Ti3RhGa2 [P4/mmm, No. 123]
functional: DFT (r2SCAN)
principal component of the electric field gradient at the rhodium site: 3.81 ×10²¹ V/m²
rhodium electric field gradient (EFG) asymmetry parameter: 0.27
principal component of the electric field gradient at the gallium site: -7.95 ×10²¹ V/m²
gallium electric field gradient (EFG) asymmetry parameter: 0.00
magnitude of the Ga quadrupole coupling constant: 32.9 MHz
highest NQR transition frequency for Ga: 16.4 MHz

LaFeGe2 [P-1]
functional: DFT (r2SCAN)
principal component of the electric field gradient at the lanthanum site: -1.81 ×10²¹ V/m²
lanthanum electric field gradient (EFG) asymmetry parameter: 0.71
magnitude of the La quadrupole coupling constant: 9.00 MHz
highest NQR transition frequency for La: 1.83 MHz
principal component of the electric field gradient at the iron site: 3.76 ×10²¹ V/m²
iron electric field gradient (EFG) asymmetry parameter: 0.45